ordered Ba0.5Sr0.5S (R3m); r2SCAN+rVV10; quadrupole coupling size (Sr) 4.65 MHz; highest NQR line (Sr) 0.774 MHz
InGe2TaO8 (I-4m2); DFT-r2SCAN; quadrupole coupling size (Ta) 1036 MHz; highest NQR line (Ta) 222 MHz
ZnBe2Cl6 (C2/c); DFT-r2SCAN; quadrupole coupling size (Be) 0.089 MHz; highest NQR line (Be) 0.051 MHz
BaRuZn3 (Imma); DFT-r2SCAN; quadrupole coupling size (Ru) 44.8 MHz; highest NQR line (Ru) 13.4 MHz
Rb2NbSBr5 (I4mm); r2SCAN+rVV10; quadrupole coupling size (Nb) 79.2 MHz; highest NQR line (Nb) 13.2 MHz; field gradient Vzz (S) -7.49 ×10²¹ V/m²; field gradient's asymmetry (S) 0.00; quadrupole coupling size (S) 12.6 MHz; highest NQR line (S) 6.28 MHz
BaPd2InSb (P4/nmm); DFT-r2SCAN; quadrupole coupling size (In) 57.1 MHz; highest NQR line (In) 9.52 MHz; field gradient Vzz (Sb) 5.78 ×10²¹ V/m²; field gradient's asymmetry (Sb) 0.00; quadrupole coupling size (Sb) 75.8 MHz; highest NQR line (Sb) 22.8 MHz
KFe(CO)3(CN)3 (R-3); r2SCAN+rVV10; quadrupole coupling size (N) 3.67 MHz; highest NQR line (N) 2.78 MHz
RbRuOsO6 (Imma); DFT-r2SCAN; quadrupole coupling size (Ru) 51.1 MHz; highest NQR line (Ru) 15.2 MHz
Sr2AlSbTe5 (Cmc21); r2SCAN+rVV10; quadrupole coupling size (Sb) 85.4 MHz; highest NQR line (Sb) 25.5 MHz
Sc8InS4 (I4/m); DFT-r2SCAN; quadrupole coupling size (S) 1.88 MHz; highest NQR line (S) 0.945 MHz
Ca3Ir4Ga4 (I-43m); DFT-r2SCAN; quadrupole coupling size (Ga) 47.4 MHz; highest NQR line (Ga) 23.7 MHz
Sc2NiGeSi (C2/m); DFT-r2SCAN; quadrupole coupling size (Ge) 47.2 MHz; highest NQR line (Ge) 7.74 MHz; field gradient Vzz (Si) 2.52 ×10²¹ V/m²; field gradient's asymmetry (Si) 0.96
C14H20Br3IN2 (C2/c); r2SCAN+rVV10; quadrupole coupling size (I) 2667 MHz; highest NQR line (I) 800 MHz
Rb3CoO3 (P6_3/m); r2SCAN+U; quadrupole coupling size (Co) 112 MHz; highest NQR line (Co) 24.1 MHz; field gradient Vzz (O) -3.22 ×10²¹ V/m²; field gradient's asymmetry (O) 0.41; quadrupole coupling size (O) 1.99 MHz; highest NQR line (O) 0.580 MHz
Y4In2O (I4/mmm); DFT-r2SCAN; quadrupole coupling size (O) 2.52 MHz; highest NQR line (O) 0.756 MHz
Zr2Ti3S2 (C2/m); DFT-r2SCAN; quadrupole coupling size (S) 3.25 MHz; highest NQR line (S) 1.73 MHz